rev-vdW-DF2 gives a layer of atomic N on the Mo(110) surface (10.7 N atoms/nm²) (remark: this method missed its lab check on pure metals) a mean adsorption energy per N atom (N taken from gaseous NH3 minus 3/2 H2, negative if exothermic) of -0.53 eV.